formula	space group	functional	result
Pd-Cu-In compound Pd3Cu2In	Cmmm	r2SCAN	n(Pd 4d) per atom summed over filled states 9.4; DOS-weighted average of E − E_F over occupied Pd 4d states -3.01 eV; n(Cu 3d) per atom summed over filled states 9.8; DOS-weighted average of E − E_F over occupied Cu 3d states -2.29 eV; n(In 5s) per atom summed over filled states 1.1; DOS-weighted average of E − E_F over occupied In 5s states -6.49 eV
K-Hg compound K3Hg4	Immm	r2SCAN	n(K 3p) per atom summed over filled states 6.0; DOS-weighted average of E − E_F over occupied K 3p states -15.58 eV; n(Hg 5d) per atom summed over filled states 10; DOS-weighted average of E − E_F over occupied Hg 5d states -7.63 eV
bismuth gold fluoride (Bi2Au5F21)	P-1	r2SCAN	n(Bi 6s) per atom summed over filled states 1.9; bismuth 6s band centre (filled states only, valence band top at zero) -7.32 eV; n(Bi 6p) per atom summed over filled states 0.8; bismuth 6p band centre (filled states only, valence band top at zero) -4.71 eV; n(Au 5d) per atom summed over filled states 8.6; gold 5d band centre (filled states only, valence band top at zero) -2.72 eV
Mg-Ru-Ga compound Mg8RuGa2	C2/m	r2SCAN	n(Ru 4d) per atom summed over filled states 8.3; DOS-weighted average of E − E_F over occupied Ru 4d states -1.41 eV; n(Ga 4s) per atom summed over filled states 1.7; DOS-weighted average of E − E_F over occupied Ga 4s states -6.28 eV; n(Ga 4p) per atom summed over filled states 3.7; DOS-weighted average of E − E_F over occupied Ga 4p states -2.35 eV